Calculated properties

Formula	Symmetry	Case	Functional	Remark	Result
TaVC	P3m1	-	PW91	-	density of electronic states g(E) within roughly 0.2 eV on either side of the Fermi level 0.393 states/eV per atom; average band velocity magnitude at E_F 2.548 10⁵ m/s
VTaC2(110) slab	P4/mmm, #123	8.6 Å film	WC	-	density of electronic states g(E) within roughly 0.2 eV on either side of the Fermi level 0.548 states/eV per atom
BaLu2Zr	P-6m2	-	DFT (PBEsol)	-	density of electronic states g(E) within roughly 0.2 eV on either side of the Fermi level 1.190 states/eV per atom
Ag2CuSn(010) slab	P21/m, #11	9.1 Å film	optB86b-vdW	-	density of electronic states g(E) within roughly 0.2 eV on either side of the Fermi level 0.258 states/eV per atom
RuRhAl2	P4/mmm	-	PW91	-	density of electronic states g(E) within roughly 0.2 eV on either side of the Fermi level 0.398 states/eV per atom; average band velocity magnitude at E_F 5.562 10⁵ m/s
HfZrSe6	Pm	sheet, 2 layers	DFT-LDA	doubtful	density of electronic states g(E) within roughly 0.2 eV on either side of the Fermi level 0.143 states/eV per atom
Cu2Zn(001) slab	Cmcm, #63	9.2 Å film	revPBE+D3(BJ)	doubtful	density of electronic states g(E) within roughly 0.2 eV on either side of the Fermi level 0.287 states/eV per atom
Ir2Cu(101) slab	I4/mcm, #140	5.3 Å film	DFT (PBEsol)	-	density of electronic states g(E) within roughly 0.2 eV on either side of the Fermi level 1.227 states/eV per atom
PtCuAl3(11-20) slab	P3m1, #156	8.4 Å film	DFT (PBEsol)	-	density of electronic states g(E) within roughly 0.2 eV on either side of the Fermi level 0.288 states/eV per atom
WReCo2P2(100) slab	Pmn21, #31	5.7 Å film	DFT (PBEsol)	doubtful: the average over energy may be far from the value at the Fermi level itself, and can even change the other way	density of electronic states g(E) within roughly 0.2 eV on either side of the Fermi level 0.911 states/eV per atom
face-centered cubic palladium	-	-	DFT (PBE)	-	density of electronic states g(E) within roughly 0.2 eV on either side of the Fermi level 2.242 states/eV per atom; average band velocity magnitude at E_F 2.753 10⁵ m/s
GaVGe2	P3m1	(11-20) surface, 6.2 Å film	DFT (PBE)	doubtful: the cell's symmetry or starting geometry may have kept it from a lower structure	density of electronic states g(E) within roughly 0.2 eV on either side of the Fermi level 0.662 states/eV per atom
rock-salt HfN	Fm-3m	(001) surface, 4.5 Å film	r2SCAN meta-GGA	-	density of electronic states g(E) within roughly 0.2 eV on either side of the Fermi level 0.470 states/eV per atom
TiNbRu2(110) slab	P4/mmm, #123	4.3 Å film	DFT (PBE)	doubtful	density of electronic states g(E) within roughly 0.2 eV on either side of the Fermi level 0.815 states/eV per atom
CoPtNi(100) slab	P4/nmm, #129	3.9 Å film	DFT (PBE)	-	density of electronic states g(E) within roughly 0.2 eV on either side of the Fermi level 1.345 states/eV per atom; spin polarization near the Fermi level -61.94 %; largest local spin magnetic moment μ_spin 1.993 μ_B
LiHg3(0001) slab	P63/mmc, #194	7.1 Å film	rev-vdW-DF2	-	density of electronic states g(E) within roughly 0.2 eV on either side of the Fermi level 0.418 states/eV per atom
NbWMoSi6	Fmm2, #42	-	PW91	-	density of electronic states g(E) within roughly 0.2 eV on either side of the Fermi level 0.284 states/eV per atom
Ti	P6/mmm	(11-20) surface, 11.4 Å film	DFT-LDA	-	density of electronic states g(E) within roughly 0.2 eV on either side of the Fermi level 1.505 states/eV per atom
cobalt aluminide (CoAl)	R-3m, #166	(10-10)-oriented surface, 5.4 Å film	DFT (PBE)	-	density of electronic states g(E) within roughly 0.2 eV on either side of the Fermi level 0.874 states/eV per atom; spin polarization near the Fermi level -29.49 %; largest local spin magnetic moment μ_spin 1.357 μ_B
Mg2Hg(100) slab	Pnma, #62	6.1 Å film	DFT (PBEsol)	-	density of electronic states g(E) within roughly 0.2 eV on either side of the Fermi level 0.400 states/eV per atom
holmium monosulfide (HoS)	Fm-3m, #225	(110)-oriented surface, 3.9 Å film	revPBE	doubtful	density of electronic states g(E) within roughly 0.2 eV on either side of the Fermi level 0.754 states/eV per atom
MnP-type palladium monosilicide(010) slab	Pnma, #62	6.9 Å film	DFT (PBEsol)	-	density of electronic states g(E) within roughly 0.2 eV on either side of the Fermi level 0.356 states/eV per atom
bcc molybdenum(110) slab	-	6.6 Å film	r2SCAN meta-GGA	-	density of electronic states g(E) within roughly 0.2 eV on either side of the Fermi level 0.902 states/eV per atom
MnFe(110) slab	Pm-3m, #221	3.9 Å film	DFT-LDA	doubtful	density of electronic states g(E) within roughly 0.2 eV on either side of the Fermi level 1.546 states/eV per atom; spin polarization near the Fermi level 39.88 %; largest local spin magnetic moment μ_spin 2.521 μ_B
CuSnO2	P4mm, #99	-	PBE+U+D3(BJ)	-	density of electronic states g(E) within roughly 0.2 eV on either side of the Fermi level 0.403 states/eV per atom; average band velocity magnitude at E_F 3.537 10⁵ m/s
LaNi2Si2	I4/mmm	(100) surface, 8.2 Å film	DFT (PBE)	doubtful	density of electronic states g(E) within roughly 0.2 eV on either side of the Fermi level 0.698 states/eV per atom
Zr2CO(10-10) slab	R-3m, #166	5.7 Å film	DFT (PBE)	-	density of electronic states g(E) within roughly 0.2 eV on either side of the Fermi level 0.595 states/eV per atom
TaW	P2/m	(010) surface, 6.8 Å film	DFT (PBEsol)	-	density of electronic states g(E) within roughly 0.2 eV on either side of the Fermi level 0.927 states/eV per atom
PdAuSn8(010) slab	C222, #21	5.9 Å film	DFT (PBEsol)	doubtful	density of electronic states g(E) within roughly 0.2 eV on either side of the Fermi level 0.181 states/eV per atom
CrB-type calcium monosilicide(001) slab	Cmcm, #63	7.7 Å film	r2SCAN meta-GGA	-	density of electronic states g(E) within roughly 0.2 eV on either side of the Fermi level 0.445 states/eV per atom
Au	-	(311) film, about 12 Å thick, with Al for the outermost Au	DFT (PBEsol)	-	density of electronic states g(E) within roughly 0.2 eV on either side of the Fermi level 0.343 states/eV per atom
MnPd2Li	Fm-3m, #225	-	DFT (PBEsol)	-	density of electronic states g(E) within roughly 0.2 eV on either side of the Fermi level 0.290 states/eV per atom; average band velocity magnitude at E_F 6.465 10⁵ m/s; spin polarization near the Fermi level -4.94 %; largest local spin magnetic moment μ_spin 3.767 μ_B